According to DFT (r2SCAN), rhombohedral BaF₆Se (R3̄m, No. 166) (remark: elastically unstable) has a density of 4.43 g/cm³. At the DFT (r2SCAN) level, monoclinic F₈SiSr₂ (C2/m, No. 12) (remark: elastically unstable) shows a density of 3.80 g/cm³. At the r2SCAN+rVV10 level, orthorhombic Ca₄Ru (Ibam, No. 72) shows a density of 2.59 g/cm³. At the DFT (r2SCAN) level, monoclinic AuO₆P₂ (C2/c, No. 15) (remark: elastically unstable) shows a density of 4.55 g/cm³. According to DFT (r2SCAN), tetragonal Fe₂LaSi₂ (I4/mmm, No. 139) has a density of 5.94 g/cm³. According to DFT (r2SCAN), hexagonal CeGa₃Pd₂ (P6/mmm, No. 191) has a density of 8.67 g/cm³. According to DFT (r2SCAN), orthorhombic AgAlMg₂ (Cmcm, No. 63) (remark: elastically unstable) has a density of 4.03 g/cm³. According to r2SCAN+U, monoclinic Bi₃Fe₄LaO₁₂ (Pm, No. 6) has a density of 8.11 g/cm³.